First-principles data

formula & symmetry & method & remark & formation energy [eV per atom] \\
\hline
Ag3P & Pmmn & HSE06 & - & 0.17 \\
SnAg2BaO4 & I222 & PBEsol & - & -1.30 \\
LiCdBiF6 & P3 & RPA@r²SCAN & - & -2.56 \\
Be2HgZnTe4 & Cm & r²SCAN+SOC & doubtful: it includes the strain energy of another functional's geometry & -0.36 \\
SnSc2MgN4 & I-42m & r2SCAN & - & -1.15 \\
RhRuTa2 & Fm-3m & LDA & - & -0.22 \\
VMoWC3 & P-6 & r2SCAN & - & -0.20 \\
TiTaHf2N2 & Amm2 & LDA & doubtful: it includes the strain energy of another functional's geometry & -1.46 \\
Mg4CsP3 & P4/mmm & PET-OMat-S (machine-learned potential) & - & -0.67 \\
FeRuRhGe & F-43m & MACE-MPA-0 (machine-learned potential) & - & -0.24 \\
La4Pt2Cu3Ag3 & Fmm2 & PET-OMat-S (machine-learned potential) & - & -0.50 \\
AgAuCa2 & P4/mmm & HSE06 & - & -0.49 \\
Co2VTiAs2 & P-4m2 & PBEsol & - & -0.64 \\
B12SiC & R3m & vdW-DF-C09 & - & 0.01 \\
AlNiRuTi & P4mm & vdW-DF-cx & - & -0.67 \\
Cd3SSe2 & C2/m & PBEsol & - & -0.50 \\